Calculated properties

According to r2SCAN meta-GGA, rhombohedral RbWF6 (rubidium hexafluorotungstate(V)) in R-3 (remark: doubtful: the cells may be in different spin or electronic states, so their differences needn't come from the stated change) has a lowest zone-centre optic mode frequency (negative when imaginary) of 76.82 1/cm. According to HSE06+D3(BJ), monoclinic SnZr3SeTe7 in Pm has a D(E) averaged from about 0.4 eV below to about 0.4 eV above E_F of 0.209 states/eV per atom. According to r2SCAN meta-GGA, rhombohedral InAl3N3As in R3m (+0.75% (0001) biaxial strain) has a mean atomic volume of 14 Å³ per atom. According to vdW-DF-C09, InGa2AlSb4 in C2/m has a theoretical E_g of 0.0 eV. According to DFT (PBEsol), rhombohedral PdAuO2 in R-3m (cell parameters taken from PdGaO2) has a ρ_0λ within the basal plane of 11.58 10⁻¹⁶ Ω m² and a c-axis resistivity scaling figure of merit (ρ_0λ) of 4.421 10⁻¹⁶ Ω m². At the DFT (PBEsol) level, rhombohedral CaPtH2 in R-3m shows a B_0 of 54 GPa. According to PET-OMat-S (machine-learned potential), orthorhombic ZrZnAlIn in Pmmm has a mean atomic volume of 19 Å³ per atom. At the PET-OMAD-S (machine-learned potential) level, cubic Y6InBiO2 in Fm-3m (ε_[110] = -0.5%, uniaxial) shows a mean atomic volume of 21 Å³ per atom. According to DFT (PBEsol), LaSi4Ge in Cm has a formation energy from the elements of -0.3 eV/atom. According to r2SCAN meta-GGA, rhombohedral Sr2PtAl in R3m (ε_[11-20] = +2%, uniaxial) has a mean atomic volume of 34 Å³ per atom. According to DFT (PBEsol), monoclinic Nb6Cr in C2/m (+1% strain along [100], no Poisson relaxation) has a lowest zone-centre optic mode frequency (negative when imaginary) of 93.59 1/cm. At the PBEsol+D3(BJ) level, BeCdSn2Bi4 in I-4 (remark: doubtful: it includes the strain energy of another functional's geometry) shows a formation energy from the elements of 0.2 eV/atom.